{"formula": "orthorhombic CaBiTaO5", "sg": "Pbca", "xc": "HSE06", "magnetic moment [μ_B/atom]": 0.0}